gas-phase negative ion formation via e⁻ + CH<sub>2</sub>FBr → CH<sub>2</sub>Br + F⁻
functional: PBE0-D3(BJ)//ωB97X-D3(BJ)
remark: not checked against measurements
thermochemical onset at 0 K: 1.35 eV

the gas-phase dissociative electron attachment e⁻ + RhCp(CO)(OH2) → RhCp(OH2)⁻ (as loosely held pieces) + CO
functional: r2SCAN-D4//ωB97X-D3(BJ)
remark: not checked against measurements
thermochemical onset at 0 K: 1.94 eV

gas-phase DEA pathway from IrCl3(NH2) to the fragment anion NH2⁻ and its neutral counterpart IrCl3
functional: r2SCAN-D4//ωB97X-D3(BJ)
remark: not checked against measurements
thermochemical onset at 0 K: 2.14 eV

gas-phase dissociative electron attachment e⁻ + CuF(dmap) → Cu(dmap)⁻ + F, dmap: 1-dimethylamino-2-propoxo
functional: PBE0-D3(BJ)//ωB97X-D3(BJ)
remark: not checked against measurements
thermochemical onset at 0 K: 4.05 eV

the gas-phase dissociative ionization e⁻ + AuI → Au + I⁺ + 2 e⁻
functional: r2SCAN-D4//ωB97X-D3(BJ)
remark: not checked against measurements; includes a large, rough spin-orbit shift
thermochemical onset at 0 K: 12.83 eV

gas-phase dissociative ionization e⁻ + Al(SiMe3)Cl2 → AlCl2⁺ + SiMe3 + 2 e⁻
functional: CCSD(T)//ωB97X-D3(BJ)
remark: not checked against measurements
thermochemical onset at 0 K: 10.95 eV

dissociative electron ionisation of isolated HfF<sub>4</sub>(OH<sub>2</sub>) (products: HfF<sub>4</sub>, H<sub>2</sub>O⁺, 2 e⁻)
functional: ωB97M-V//ωB97X-D3(BJ)
remark: not checked against measurements
thermochemical onset at 0 K: 13.23 eV

gas-phase dissociative ionization e⁻ + GeH3(NHtBu) → GeH2(NHtBu)⁺ + H + 2 e⁻
functional: B2GP-PLYP-D3(BJ)//ωB97X-D3(BJ)
remark: not checked against measurements
thermochemical onset at 0 K: 9.62 eV

gas-phase ion-pair formation e⁻ + InMe(acac) → In(acac)⁺ + CH3⁻ + e⁻, acac: acetylacetonato
functional: B2GP-PLYP-D3(BJ)//ωB97X-D3(BJ)
remark: not checked against measurements
thermochemical onset at 0 K: 8.52 eV

the gas-phase ion-pair formation e⁻ + BMeBr2 → BMeBr⁺ + Br⁻ + e⁻
functional: r2SCAN-D4//ωB97X-D3(BJ)
remark: not checked against measurements
thermochemical onset at 0 K: 7.69 eV

the gas-phase dissociative ionization e⁻ + V(O)H3 → V(O)H2⁺ (rearranged) + H + 2 e⁻
functional: ωB97M-V//ωB97X-D3(BJ)
remark: not checked against measurements; unsure, as CCSD(T) disagrees
thermochemical onset at 0 K: 9.37 eV

gas-phase dissociative electron attachment e⁻ + NEt3 → CH3CHN(CH2CH3)2 + H⁻, parent molecule: triethylamine
functional: CCSD(T)//ωB97X-D3(BJ)
remark: not checked against measurements
thermochemical onset at 0 K: 3.11 eV